| crystal | space group | case | functional | largest lasting magnetic moment of any d shell in the paramagnetic regime [μ_B] | maximum equal-time d-shell moment [μ_B] |
|---|---|---|---|---|---|
| chromium aluminum carbide Cr2AlC | No. 160 | (11-20) surface, film thickness 5.6 Å | PBEsol+DMFT | 2.521 | 2.990 |
| ZrMnGa5 intermetallic | No. 123 | substitutional Al impurity at the Ga site (Al_Ga) (12-fold site), 1 of 20 replaced | PBEsol+DMFT | 1.097 | 2.175 |